Formula  Case  Functional  Remark  Result
P grain-boundary diffusion in the (101̄3)[12̄10] symmetric tilt GB of HCP Ru  -  DFT (PBEsol)  the same calculation in r2SCAN missed its lab check  relative energy of substitutional P, referenced to the most stable P state there 0.00 eV; energy of the P_Ru–V_Ru pair relative to the most stable P state there 1.66 eV; P interstitial(cy) energy relative to the P ground-state configuration there 0.40 eV
diffusion of P along the coincidence interface between Rh(111) and N-terminated TiN(111)  matched at 16:13 surface cells, rotated by 13.9°, TiN strained by -0.4% and -0.4%  RPBE  the same calculation in r2SCAN missed its lab check; an idealized interface  relative energy of substitutional P, referenced to the most stable P state there 0.01 eV; energy of the P_Rh–V_Rh pair relative to the most stable P state there 0.00 eV